compound & space group & theory & result \\
\hline
Bi6In12Ag & R-3 & r2SCAN+rVV10 & Ag 4d contribution to N(EF) in states per eV per Ag atom 0.080; In 5s contribution to N(EF) in states per eV per In atom 0.14; In 5p contribution to N(EF) in states per eV per In atom 0.25; Bi 6s contribution to N(EF) in states per eV per Bi atom 0.034; Bi 6p contribution to N(EF) in states per eV per Bi atom 0.51 \\
C14H24Cl12MnN8Nb6 & Fm-3m & r2SCAN+rVV10 & hydrogen electric field gradient (EFG) asymmetry parameter 0.09; magnitude of e²qQ/h at the H site 0.189 MHz; frequency of the uppermost H NQR line 0.146 MHz; main component Vzz of the EFG tensor at Cl -8.00 ×10²¹ V/m²; chlorine electric field gradient (EFG) asymmetry parameter 0.49; magnitude of e²qQ/h at the Cl site 15.8 MHz \\